We ran PBEsol on the Cu-Al compound Cu2Al3 (P-3m1) (on the lattice of Pd2Al3) and found that its mean NN distance is 2.538 angstrom and its average Cu-site bond length (11 nearest neighbors) is 2.682 angstrom.
When an ultrathin sheet of CdSeMoO6 (-3% biaxial strain in its plane) is calculated with r²SCAN, the mean NN distance is 1.803 angstrom, the thickness t measured between outermost atomic centres is 8.069 angstrom, the d_min(Cd–first shell) is 2.192 angstrom and the d_max from Cd to its first coordination shell is 2.192 angstrom.